First-principles data

## A-type Y2O3 (P-3m1), +1.8% shear strain between [0001] and [11-20]
r2SCAN+D3(BJ) results
static dielectric constant κ: 18.1
experiment: unstrained Y2O3 (cubic, Ia-3): static permittivity = 15

## FeB-type HfSi (Pnma, orthorhombic), biaxially strained by +1% in the (100) plane
r2SCAN results
density of states within about 0.2 eV of the Fermi energy: 0.205 states/eV per atom
E$_{strain}$: 3.049 meV per atom
avg. in-plane stress (+ = tension): 2.899 GPa

## InGaSSe2 (Cc)
PBEsol results
formation energy: -0.55 eV per atom

## Fe2Pd (Cmmm)
PBEsol results
theoretical density: 9.551 g/cm3
mean nearest-neighbour distance: 2.597 Å
unit cell dimension a: 3.658 Å
cell length b: 11.24 Å
cell length c: 3.687 Å
⟨d⟩ from the Pd site to its 8 NNs: 2.600 Å

## Ga1 Mn1 O3 (P6$_{3}$/mmc, hexagonal)
HSE06 results
remark: doubtful: the run may have ended in a false, metastable or unconverged electronic or spin state
density of states within about 0.2 eV of the Fermi energy: 0.142 states/eV per atom
spin polarization around the Fermi energy: 100 %

## AgZr3 (P-6m2)
PET-OMat-S (machine-learned potential) results
formation energy: 0.05 eV per atom

## SrPdF6 (Fm-3m)
GW (G0W0 from r2SCAN) results
computed E$_{g}$: 6.62 eV

## Cd2 Hg1 Mg1 Se1 Te3 (Cm, monoclinic)
r2SCAN results
theoretical density: 5.680 g/cm3
mean nearest-neighbour distance: 2.735 Å
unit cell dimension a: 16.83 Å
cell length b: 4.563 Å
cell length c: 7.841 Å
cell angle beta (conventional cell): 117.8 °

## Ca1 F2 (Pnnm, orthorhombic)
PBEsol results
formation energy: -3.90 eV per atom
experiment: Ca1 F2 (Fm-3m): formation enthalpy = -290.3 kcal/mol, or -4.196 eV/atom

## S1 Sc1 Se1 Tl1 (P-6m2, hexagonal)
r2SCAN results
remark: without LO-TO splitting
highest-frequency Γ mode without LO–TO splitting: 336 cm^-1

## Al3 As1 P2 (I-4m2, tetragonal)
PET-MAD-S 1.6 (machine-learned potential) results
lowest q = 0 optical phonon frequency ν$_{opt}$ (minus sign if imaginary): 112.8 cm^-1
average κ$_{L}$ at 300 K: 56.50 W/mK
basal-plane (⊥ c) lattice thermal conductivity at T = 300 K: 64.18 W/mK
average κ$_{L}$ at 300 K (isotopically pure): 56.50 W/mK

## In3GaSe3S (Cm), at 2 GPa
r2SCAN+D3(BJ) results
longest center-to-vertex distance in the Ga coordination polyhedron: 2.611 Å
ΔV/V$_{0}$: -5.812 %